According to r2SCAN+rVV10, the reaction O-H* + O-Si(OEt)3* → (O)2Si(OEt)2* + EtOH (later ligand exchange; following O-H* + Si(OEt)4 → O-Si(OEt)3* + EtOH; the grafted Si is bonded to one O of the surface) on amorphous SiO2 surface with an OH density of 4.1 nm⁻² (slab model with a 1.45 nm² lateral cell) (remark: not checked against measurements; one patch of a glass that a learned potential made) has a reaction energy with products at infinite separation of 1.03 eV, a ΔE_r at the best site identified, products at infinite separation of 0.77 eV, a reaction energy, final state = products on the surface before desorption of 0.56 eV and a desorption energy of the gaseous product of 0.47 eV.
At the ωB97X-D3(BJ) level, gaseous mmp⁻ (singlet, anion of: 1-methoxy-2-methyl-2-propoxyl radical) shows a minimum Hirshfeld group charge q(CH3) of -0.11 e, a most positive Hirshfeld fragment charge of any CH3 unit of 0.01 e, an algebraically smallest Hirshfeld charge of an individual oxygen atom of -0.52 e, a maximum Hirshfeld partial charge among the O atoms of -0.21 e, a net Hirshfeld charge on the CH2 fragment of 0.01 e and a net Hirshfeld charge on the carbon atom carrying no hydrogen atoms of -0.06 e.
According to r2SCAN with HSE06 band edges, Ru on Ti's site in cubic SrTiO3 in Pm-3m (remark: a charge may not be stable; such peaks were too low in GaN) has a luminescence peak if a centre of charge 0 captures a hole radiatively of 1.41 eV.
According to r2SCAN on PBEsol geometries, randomly distributed substitutional Ni on Al sites in Ni-Al compound Ni2Al3 in P-3m1 (concentration 10% on the aluminum sublattice, 6.0 per 100 sites overall) has an approximate relative contribution of aluminum to the PDOS at E_F of 10 % and an approximate relative contribution of nickel to the PDOS at E_F of 90 %.
According to r2SCAN meta-GGA, Nb (niobium) in Im-3m (pure shear stress on the (123) plane in the [11-1] direction) (remark: the structure may change to another form before the highest stress) has a τ_true at shear strain γ = 17.5% of 6.62 GPa, a τ_true at shear strain γ = 21% of 8.09 GPa, a τ_true at shear strain γ = 24.5% of 9.01 GPa and a τ_true at shear strain γ = 26.2% of 8.96 GPa.
According to transition-state theory on ωB97M-V//PBE0-D3(BJ), the gas-phase reaction AlH2(SMe) → AlH + MeSH (remark: not checked against measurements; the program warned about an electronic state) has a log10(k∞/s⁻¹) at 200 °C of -16.5, a log10(k∞/s⁻¹) at 300 °C of -11.2 and a log10(k∞/s⁻¹) at 400 °C of -7.5.
According to optB88-vdW//PBE0-D3(BJ), the gas-phase reaction Al(CH2CHCH2)(N(CH3)2)2 → Al(CH2CHCH)(N(CH3)2) + HN(CH3)2 (remark: not checked against measurements) has a 298 K enthalpy of reaction of 168.5 kJ mol⁻¹.
At the ωB97M(2)//PBE0-D3(BJ) level, the gas-phase reaction [MoCl4]2 → 2 MoCl4 (remark: not checked against measurements; a ground state's spin is unsure) shows an enthalpy change of dissociation at 298 K of 58.5 kJ mol⁻¹.